As measured, Pt (Fm-3m) has a mean surface energy of 2.28 J/m² (solid at melting point). Within MACE-MPA-0 (machine-learned potential), a Pt(001) slab (Fm3̄m) (5.9 Å film) is found to have a surface energy per unit area of 1.9 J m-2. A substitutional Al impurity at the Si site (site 1 of 2) in 4H-SiC (P6₃mc) (under +1% of biaxial strain in the (0001) plane, 1 in 16) was studied in DFT (LDA) (remark: doubtful: it includes the strain energy of another functional's geometry), where its substitutional energy equals 1.7 eV. Within HSE06@PBE, the (010) surface of Mg2Zn4S3Te3 (Cm) (18.5 Å film) is found to have a calculated lowest direct bandgap of 2.167 eV. The (100) surface of rutile HfO2 (P42/mnm) (12.1 Å film) was studied in DFT-PBEsol (remark: doubtful: it includes the strain energy of another functional's geometry), where its surface energy per unit area equals 1.4 J m-2. Within PBE+rVV10L, a CuZrSiP(100) slab (P4/nmm) (7.1 Å film) is found to have a workfunction of 4.7 eV. Within DFT (r2SCAN), the (001) surface of yttrium boride YB₁₂ (Fm3̄m) (7.5 Å film) is found to have a density of states within about 0.2 eV of the Fermi energy of 0.301 states/eV per atom. Within vdW-DF2, the hafnium zirconium nitride Hf₅ZrN₆ (P2/m) is found to have a density of states within about 0.4 eV of the Fermi energy of 0.294 states/eV per atom. Within PET-OMat-S+D3(BJ) (machine-learned potential), a nanosheet of 2H epsilon-GaSe (4 layers) is found to have a cleaving energy of 0.3 J m-2.